Calculated properties

## low-density amorphous SiO2, reaction Si-O + H2O → Si-OH + H-O of one molecule with one Si-O bond, at one 1.63 Å bond picked for a low transition state and for a low product, with the attacked Si bonded to 4 O, and the leaving O to 2 Si at an angle of 160° to the bond, at the transition state
r2SCAN+rVV10 results
remark: the glass is a bond-switching model
imaginary frequency ν‡ with the rest of the glass network frozen: 582 cm^-1
internuclear distance r between the attacked silicon and the leaving oxygen: 2.05 angstrom
Si–O_mol distance at the attacked Si: 1.76 angstrom
interatomic distance between the reacting molecule's O and the migrating H: 1.17 angstrom
O···H distance (leaving atom to transferred atom): 1.23 angstrom

## baddeleyite-type hafnium oxide, substitutional Ni on the Hf site (Ni_Hf), charge +2, spin 1, about C1 symmetry, nucleus: Hf with 7 O at 2.02 to 2.33 Å, 2.33 Å from the atom with the most spin
DD-PBE0 on HSE06 geometries results
remark: a lower, rearranged state exists
spin-up minus spin-down electron count in the atom's Voronoi cell: -0.019 electrons

## amorphous InGaZnO4 (cooled at 3 K/ps), O atom (of a hydroxyl; neighbours Ga at 1.97 Å (which has 4 O), In at 2.19 Å (6 O); H at 0.969 Å; 0.97 Å from the defect) at interstitial H (charge -1; as a hydroxyl; nearest metals Ga at 2.4 Å, Ga at 2.5 Å, Zn at 2.5 Å, Ga at 2.8 Å and In at 2.8 Å)
HSE06 on r2SCAN geometries results
remark: such values missed their lab check; a learned potential made the glass; the structure isn't a minimum in HSE06; metals trap two of the electrons, and in HSE06 such forms are almost never as stable as charge +1; includes a lasting rearrangement of the glass
¹⁷O quadrupolar coupling constant C_Q: -6.59 MHz
EFG asymmetry parameter η: 0.67

## adsorbed Mo monomer on Ru(0001) with a quarter monolayer of Mo alloyed into the top layer
GGA-PBEsol results
remark: the same calculation in r2SCAN+rVV10 missed its lab check on metal adatoms; the added element's arrangement is assumed
adsorption energy referenced to the isolated gas-phase atom (negative if bound): -6.262 eV

## beta-silicon nitride, substitutional Mn on the Si site (Mn_Si), most stable configuration of each charge state
r²SCAN results
remark: not checked against measurements
(0/−) charge transition level above the VBM: 1.38 eV
pressure coefficient of ε(0/-1) − E_V: 20 meV/GPa
pressure dependence of the (0/-1) level depth below E_C, d(E_C − E_T)/dP: -6 meV/GPa

## otherwise saturated H/Si(001)-(2×1) surface, reaction Si3H8(g) → Si3H7* + H* (dissociative adsorption) at the two atoms of one dimer (bare Si and bare Si), 2.36 nm² supercell
HSE06-D3(BJ)//r2SCAN+rVV10 with a ωB97M-V cluster correction results
remark: r2SCAN+rVV10 missed its lab check on barriers
forward barrier from the adsorbed state: 0.19 eV
TS energy relative to isolated reactants: -0.57 eV
reverse activation barrier E_a,r: 2.21 eV
maximum cumulative rise in energy from any state to a later one on the reaction profile, net of any dips: 0.19 eV

## a free-standing (112) film of 6 cation layers cut from anatase (I41/amd) TiO2, with 1 HF taken up on each face per 29 Å² cell
r2SCAN+rVV10 results
remark: not checked against measurements
surface energy per unit area (mean of both faces, relative to the crystal and free HF at 0 K): 0.23 J/m2
E_ads per HF on the clean slab (negative if exothermic): -1.728 eV

## α-MgPd3 (I4/mmm), r2SCAN structure
r2SCAN + Boltzmann transport with a constant relaxation time results
remark: this method missed its lab check on Hall coefficients for a constant mean free path; the mean Hall coefficient's sign depends on the scattering that is assumed
normal Hall coefficient at 295 K (low field along a, negative for n-type conduction): -3.01 ×10⁻¹⁰ m³/C
295 K low-field ordinary Hall coefficient (B along c, electrons negative, holes positive): -3.22 ×10⁻¹⁰ m³/C
ordinary Hall coefficient R_0 in the weak-field limit at 295 K, averaged over directions (negative for electron-like carriers): -3.08 ×10⁻¹⁰ m³/C

## bare Mo(110) slab, reaction Ru(EtCp)2 → C14H17Ru* + H* (by C-H scission; Ru(EtCp)2 = bis(ethylcyclopentadienyl)ruthenium) at a full inhibitor layer of (dimethylamino)trimethylsilane (bound by SiMe3(NMe2) → SiC5H14N* + ½ H2; 2.0 per nm²), less one molecule per cell,, 1.54 nm² supercell
r2SCAN+rVV10 results
remark: an unconfirmed saddle
interatomic distance between the reacting carbon and hydrogen atoms at the transition state: 1.54 angstrom
interatomic distance between the reacting hydrogen and molybdenum atoms at the transition state: 1.81 angstrom
interatomic distance between the reacting carbon and molybdenum atoms at the transition state: 2.27 angstrom

## one added water molecule (whole or as two hydroxyls) in amorphous In-Ga oxide (In:Ga = 3:1), at a site beside a void where it rests at charge 0 as two hydroxyls, with O bonded to Ga at 1.85 Å, In at 2.14 Å, and O bonded to In at 2.13 Å, In at 2.63 Å, Fermi level at the conduction band minimum, against water vapour
HSE results
remark: a learned potential made the glass; not checked against measurements, and a related check on crystals missed; without dispersion; one site in one model
ΔE_f (charge 0): -0.86 eV

## alpha-alumina (R-3c), substitutional C on the Al site (C_Al), charge +1, C3 symmetry, local vibrational mode: the 2nd highest of 2, mostly of atoms other than the defect's C
PBEsol at r2SCAN's lattice results
remark: its lab check passed, but had no case like this
ν_harm: 1030 cm^-1

## cubic diamond (carbon), substitutional Pt (Pt_C), charge state -1, 3 unpaired electrons
HSE06 (partly with r2SCAN force constants) + T-matrix results
remark: not checked against measurements; leaves out scattering by the defect's spin or reorientation; from a small supercell, whose images affect the defect strongly
phonon-scattering resonance frequency f_res: 4.6 THz